Computed values

Ba₂Pt₄AgIn₃ in P4̄m2 by r2SCAN -> formation enthalpy -0.68 eV atom⁻¹
AgPuTe₂ in P4̄2₁m by r2SCAN+rVV10 -> formation enthalpy -0.90 eV atom⁻¹